Within r2SCAN+rVV10, an inhibitor layer of butylphosphonic acid (bound by BuPO3H2 + OH* → PC4H10O3* + H2O) on disordered RuO2 layer on Ru(0001), with 3.8 OH per nm² (a model of ruthenium's native oxide) (1.57 nm² cell, 0.6 molecules per nm²) (remark: one patch of a glass that a learned potential made; sensitive to the site) is found to have a van der Waals footprint of the molecules as a fraction of the surface area of 0.24, a diameter of the widest gap between adsorbed molecules of 8.7 Å and a mean height of the topmost atoms of the molecules above the surface of 3.4 Å.
Within r2SCAN+rVV10, an inhibitor layer of (tert-butyl)(dimethylamino)dimethylsilane (bound by SiMe2(tBu)(NMe2) → SiC8H20N* + ½ H2) on bare Ru(0001) (1.57 nm² cell, 0.6 molecules per nm²) is found to have a van der Waals footprint of the molecules as a fraction of the surface area of 0.31, a diameter of the widest gap between adsorbed molecules of 7.6 Å and a mean height of the topmost atoms of the molecules above the surface of 6.8 Å.
Within r2SCAN+rVV10, an inhibitor layer of (dimethylamino)trimethylsilane (bound by SiMe3(NMe2) → SiC5H14N* + ½ H2) on bare Ir(111) (1.59 nm² cell, 0.6 molecules per nm²) is found to have a van der Waals footprint of the molecules as a fraction of the surface area of 0.27, a diameter of the widest gap between adsorbed molecules of 8.2 Å and a mean height of the topmost atoms of the molecules above the surface of 5.5 Å.
Within r2SCAN+rVV10, an inhibitor layer of aniline (bound by aniline + OH* → C6H6N* + H2O) on GaN(0001) with θ(OH) = 0.75 and θ(H₂O) = 0.25 per top-layer Ga atom (1.05 nm² supercell, coverage of 1.0 molecules/nm²) (remark: sensitive to the site; some protons have moved; the slab has a lower form; this layer may not form) is found to have a van der Waals footprint of the molecules as a fraction of the surface area of 0.29, a diameter of the widest gap between adsorbed molecules of 6.8 Å and a mean height of the topmost atoms of the molecules above the surface of 4.5 Å.
An inhibitor layer of phenol (bound by phenol → C6H5O* + ½ H2) on clean TiN(100) surface (1.78 nm² supercell, coverage of 0.6 molecules/nm²) was studied in r2SCAN+rVV10 (remark: its electronic state is in doubt), where its van der Waals footprint of the molecules as a fraction of the surface area equals 0.21, its diameter of the widest gap between adsorbed molecules equals 11.5 Å and its mean height of the topmost atoms of the molecules above the surface equals 3.1 Å.